[r²SCAN+rVV10] C7H9Br4NTi (Aea2): quadrupole coupling size (Ti) = 32.5 MHz, highest NQR line (Ti) = 6.93 MHz
[DFT-r2SCAN] K2EuP4O12 (I-4): electron effective mass = 0.53 electron masses
[DFT-r2SCAN] Sc4MnRh5 (P4/mmm): plasma frequency = 3.91 eV, rms Fermi velocity = 6.39 ×10⁵ m/s, resistivity times mean free path = 22.3 ×10⁻¹⁶ Ω m², lowest plasma frequency = 3.87 eV, highest plasma frequency = 3.98 eV, resistivity times mean free path along best axis = 22.2 ×10⁻¹⁶ Ω m²
[DFT-r2SCAN] Sr2Ag7Al12 (P-6): unscreened plasma energy of free electrons = 3.87 eV, least unscreened plasma energy over polarisations = 3.26 eV, lowest plasmon = 13.06 eV, plasmonic quality −ε1/ε2 at 633 nm = 0.21, sunlight absorbed by an opaque piece = 30 %, daylight through a 10 nm film = 15 %
[r²SCAN+rVV10] CsTlCl4 (P2_1/c): energy above hull = 46 meV/atom, cohesive energy = 2.84 eV/atom, density = 3.91 g/cm³, formation energy with spin-orbit coupling = -1.435 eV/atom
[r²SCAN+rVV10 shifted to the HSE06 gap] Rb2LiPSe4 (Fddd): computed onset above band gap = 0.29 eV, onset of direct absorption at 10 per μm = 4.08 eV, direct absorption at 589 nm = 0.00 per μm, efficiency of an ideal solar cell 0.5 μm thick by direct absorption = 5.3 %
[r²SCAN+rVV10] C6H8Cl8N4Pt (Pnnm): distance to the next valence band = 0.00 eV
[r²SCAN+rVV10] C4H6Cl4Cu4N4 (P2_1/c): mean Bader basin volume (Cu) = 13.4 Å³, mean Bader basin volume (C) = 8.2 Å³, mean Bader basin volume (N) = 11.8 Å³, mean Bader basin volume (H) = 6.2 Å³, mean Bader basin volume (Cl) = 26.3 Å³
[DFT-r2SCAN] CrMn3As4 (P2/m): formation energy = -0.44 eV per atom
[DFT-r2SCAN] HfV5Mo6 (Immm): interband ε2 (0.5 eV) = 93, interband ε2 (0.75 eV) = 50, interband ε2 (1 eV) = 31, interband ε2 (1.25 eV) = 26, interband ε2 (1.5 eV) = 27, interband ε2 (2 eV) = 27
[r²SCAN+rVV10 shifted to the HSE06 gap] Ba3Al2Bi4 (C2/c): refractive index at 589 nm (at 7° from a) = 4.15, refractive index at 589 nm (along b) = 4.27, refractive index at 589 nm (nearly perpendicular to the ab plane) = 4.36
[DFT-r2SCAN] Sr2PtSn2 (C2/m): colour CIELAB (L*) = 71, colour CIELAB (a*) = 0.00, colour CIELAB (b*) = -3, colour CIELAB (C*) = 3